PBEsol on rescaled r2SCAN geometries run on an extra C atom in amorphous Ti47N33O20, in one cell, at the highest saddle of the easiest endless path, with nearby atoms N 1.83, Ti 1.95, Ti 1.96, Ti 2.11, Ti 2.13 Å away, without zero-point energy (remark: not checked against measurements; a site's energy may be too low, if the glass itself settled; a most stable site has a host atom moved to another place, and a lower one may have been missed; an unconverged hop may be higher; the chain of hops may not join up in DFT; for H in metallic glasses such barriers are mostly above the measured ones; a learned potential made the glass) finished: activation energy of diffusion = 4.30 eV
RPBE on rescaled r2SCAN geometries run on excess sulfur atom in a-Ta2N, in one cell, at the highest saddle of the easiest endless path, with nearby atoms Ta 2.35, Ta 2.40, Ta 2.41, Ta 2.44, Ta 2.60, N 2.68, Ta 2.68 Å away, without zero-point energy (remark: not checked against measurements; a most stable site has a host atom moved to another place, and a lower one may have been missed; an unconverged hop may be higher; for H in metallic glasses such barriers are mostly above the measured ones; a learned potential made the glass) finished: activation energy of diffusion = 2.94 eV
RPBE on rescaled r2SCAN geometries run on excess bromine atom in a-Ta2N, in one cell, at the highest saddle of the easiest endless path, with nearby atoms Ta 2.53, Ta 2.59, Ta 2.61, Ta 2.64, Ta 2.72, Ta 2.78, Ta 2.84 Å away, without zero-point energy (remark: not checked against measurements; a cell of the glass isn't fully settled; the settled glass's own saddles weren't calculated, which makes the barrier unsure; a most stable site has a host atom moved to another place, and a lower one may have been missed; for H in metallic glasses such barriers are mostly above the measured ones; a learned potential made the glass) finished: activation energy of diffusion = 3.39 eV
RPBE on rescaled r2SCAN geometries run on excess sulfur atom in a-Ti35Al15N50, in one cell, at the highest saddle of the easiest endless path, with nearby atoms N 1.69, Ti 2.28, Ti 2.31, Ti 2.40 Å away, without zero-point energy (remark: not checked against measurements; a most stable site has a host atom moved to another place, and a lower one may have been missed; an unconverged hop may be higher; for H in metallic glasses such barriers are mostly above the measured ones; a learned potential made the glass) finished: activation energy of diffusion = 4.46 eV